First-principles data

With DFT-HSE06, we obtain for near-interfacial O_i defect in an a-ZrO2/a-SiO2 stack (0.8 Å from interface 1 in a-ZrO2, bonded to 2 O for q = +2 and to 3 Zr for q = -2) (remark: one site in one model; the defect moves or rebonds away from this site; not converged with the cell's size; its depth differs with its charge; this method missed its lab check) a defect level (+2/0) above EV of a-ZrO2 of 1.33 eV, a trap depth below the conduction band of amorphous ZrO2, +2/0 transition of 3.73 eV, a defect level (+2/0) above EV of a-SiO2 of 2.03 eV, a trap depth below the conduction band of amorphous SiO2, +2/0 transition of 5.44 eV, a defect level (0/-2) above EV of a-ZrO2 of 1.71 eV and a trap depth below the conduction band of amorphous ZrO2, 0/-2 transition of 3.35 eV. With r²SCAN with semicore states, we obtain for an O atom (bonded to 1 In, 1 Ga and 1 Zn at 1.79 to 2.09 Å) in a-InGaZnO (In:Ga:Zn = 1:4:1) (quenched structure 5, no defects) (remark: such values missed their lab check; a learned potential made the glass) a ¹⁷O quadrupolar coupling constant C_Q of 3.76 MHz. With r²SCAN ΔSCF, we obtain for Ga on Ge's site next to Sb on Ge's site in rutile GeO2 (P42/mnm) (charge 0, atom: Ga with 6 O at 1.90 to 1.97 Å, part of the defect) (remark: such values missed their lab check, which had only other elements) a Ga 2p binding energy minus that of gallium substituting for germanium in charge state -1 of 0.43 eV, a Ga 2p BE shift due to initial-state effects, relative to the Ga-on-Ge defect at q = -1 of 0.43 eV and a core-hole screening contribution to the Ga 2p binding-energy shift with respect to substitutional Ga_Ge with charge -1 of 0.00 eV. Calculations on an extra Sn atom in amorphous SiO2 with one OH group to six Si (charge +2, Fermi level at mid-gap, mean over cells' lowest sites) with PBEsol on r²SCAN geometries (remark: not checked against measurements; the glass is a bond-switching model) yield a solution energy with bulk tin as the reference state of 2.02 eV and a formation energy with μ_Sn set to the energy of an isolated Sn atom of -1.54 eV. With HSE06 on r²SCAN geometries, we obtain for cubic BN (F-43m) with Ge on 6.25% of the N sites (5.3×10²¹ cm⁻³) (periodic array of neutral dopants, at the undoped r2SCAN lattice, site symmetry -43m, no spin-orbit coupling) (remark: not checked against measurements; another form is close in energy, and other methods may prefer it; its carriers are neither clearly free nor bound; the valence band edge is ill-defined) a computed mean energy of the second-lowest minority-spin impurity band in the gap above the valence band edge of 2.47 eV, a computed onset of the second-lowest minority-spin impurity band within the bandgap above E_VBM of 2.10 eV, a computed maximum energy of the second-lowest minority-spin in-gap impurity band above the VBM of 2.85 eV, an occupation of the second-lowest minority-spin in-gap impurity band of 23 %, a Ge share of the second-lowest minority-spin impurity band in the gap of 34 % and a contribution from atoms neighbouring the Ge impurity to the second-lowest-lying minority-spin defect band in the gap of 27 %. Calculations on 1L CuInP2Se6 (CuInP2S6 prototype) (at -4% biaxial strain, relaxed from a polar start, dipole pointing down) with HSE06 on r²SCAN+rVV10 geometries (remark: not checked against measurements; it has no polar well) yield an electrostatic potential jump across the slab, top minus bottom vacuum of -0.008 V. Calculations on a defect pair of Si-site Al and Si-site C in alpha-quartz silica (P3_221) (most stable geometry for each charge state) with DFT-HSE06 (remark: the supercell may bias an open shell's anisotropy; not checked against measurements) yield a rate of change of the formation energy with equibiaxial tensile strain in (001), charge +1, Fermi level at the top of the valence band of 8 meV/%, a strain sensitivity of the defect formation energy under [100] uniaxial tensile stress, signed minimum over orientations (q = +1, Fermi level at VBM) of -22 meV/% and a maximum strain derivative of the defect formation energy over orientations, uniaxial tension along [100], charge state +1, Fermi level at the VBM of 41 meV/%. With DFT-HSE06, we obtain for Ti-site Ru in antiferrodistortive strontium titanate (charge +1, spin 3/2, about C1 symmetry, nucleus: O with 1 Ru at 1.94 Å, 1 Ti at 2.01 Å and 2 Sr at 2.67 to 2.74 Å, 1.94 Å from the atom with the most spin) (remark: some of the distortion may be the host's own) a ¹⁷O isotropic hyperfine coupling constant of -2.50 MHz, an anisotropic ¹⁷O hyperfine coupling constant b (A∥ = a + 2b) of 3.84 MHz, an e²qQ/h for ¹⁷O of -4.25 MHz, a nuclear quadrupole coupling asymmetry η of 0.02, a net unpaired spin inside the atomic Voronoi polyhedron of 0.128 electrons and a site-projected net spin of s character (PAW sphere) of 0.002 electrons. Calculations on one impact of a neutral 25 eV Cl atom on (100)-oriented Si slab with a 2×1 reconstruction and every dimer atom singly terminated by Br (straight down the normal, aimed 0.93 Å off the Br atom sitting 2.1 Å above the top and 0.70 Å off the Si atom at the top, slab at 0 K) with RPBE on r²SCAN geometries (remark: not checked against measurements; one trajectory, not a mean) yield a lasting energy change of the relaxed slab holding the Cl and whatever left it, at rest, relative to the untouched slab and the free projectile of 3.09 eV. With DFT-r2SCAN, we obtain for an added helium atom in amorphous Ti35Al15N50 (mean across simulation boxes, uncorrected for zero-point motion) (remark: not checked against measurements; the glass itself settled at a site, which makes this unsure; a most stable site has a host atom moved to another place, and a lower one may have been missed; a learned potential made the glass) an Es at the lowest-energy site per atom, relative to gas-phase He of 0.66 eV. With rev-vdW-DF2, we obtain for CH3CCHCCH3 adsorbed on Al/Cu-terminated θ-CuAl2(101) (remark: the surface itself rearranges) a net atoms-in-molecules (AIM) charge of the adsorbate of -1.88 e, a ΔΦ_ads at an area of 1.41 nm² per adsorbate of -0.27 eV and a harmonic ν_max of the adsorbate of 2970 1/cm. Calculations on the etch step CF3I(g) → CF3 (on 1 O and 1 Ti) + I (on 1 Ti) (CF3I breaking its C-I bond) on pristine (101) facet of anatase TiO2 (periodic slab with a lateral area of 1.16 nm²) with RPBE//r²SCAN+rVV10 (remark: not checked against measurements) yield a reactant adsorption energy (negative if bound) of 0.24 eV and a reaction energy from separated reactants to product of -0.05 eV. Calculations on P-substituted GaN (P63mc, N-site dopant fraction 6.25%, dopant concentration 2.7×10²¹ cm⁻³) (periodically doped with neutral impurities, r2SCAN cell parameters from before doping, excluding SOC) with LAK on r²SCAN geometries (remark: not checked against measurements; the valence band edge is ill-defined) yield an Ev(doped) − Ev(undoped) for the lowest sublevel of the split edge of -0.246 eV, a spectral weight (SW) of the lowest of the levels split from the top of the valence band of 53 %, an Ev(doped) − Ev(undoped) for the second-lowest sublevel of the split edge of 0.769 eV and a SW of the 2nd-lowest VBM sublevel of 40 %. Calculations on the reaction CHCHCHCHCHCHO* + O* → CHCHCCHCHCHO* + OH* on Rh(100) with RPBE//rev-vdW-DF2 yield an activation barrier from reactants adsorbed at infinite separation of 1.54 eV. Calculations on a Ga atom (with a share of the trapped electrons; neighbours O at 1.90, 1.94 and 1.95 Å; nearest metal Zn at 2.49 Å; 1.61 Å from the defect) at an O vacancy with one H 3.6 Å away (charge -1; as H on metal; the missing O was bonded to 3 In and 1 Ga; the metals nearest to the vacant site are Zn at 1.5 Å, Ga at 1.6 Å, In at 2.5 Å, Zn at 2.8 Å and Zn at 3.5 Å) in a-InGaZnO (In:Ga:Zn = 3:1:2) with DFT-r2SCAN (remark: not checked against measurements; a learned potential made the glass; it may ionize in a larger cell; metals trap two of the electrons, and in HSE06 such forms are almost never as stable as charge +1; without the cell's charged background, about 0.2 eV higher per unit of positive charge; with the core hole its sign may differ) yield an initial-state Ga 1s binding energy relative to the average for gallium in the defect-free film of -0.02 eV and an initial-state Ga 1s core-level shift (CLS) from the same atom's binding energy in the pristine structure of -0.15 eV. With PBEsol on HSE06 geometries, we obtain for a defect pair of La-site Zr and interstitial O in hexagonal lanthanum oxide (P-3m1) (charge +2, spin 1/2, about C1 symmetry, nucleus: Zr with 6 O at 2.05 to 2.33 Å, part of the defect, 2.33 Å from the atom with the most spin) (remark: the isotropic part lacks core polarization) a b(⁹¹Zr) (axial hf coupling, A∥ = a + 2b) of 0.27 MHz.